Calculated properties

According to r2SCAN+rVV10, Ba2SnSbO6(1 1 0) surface [P4/mmm, no. 123] has a surface energy of 1.0 J/m2.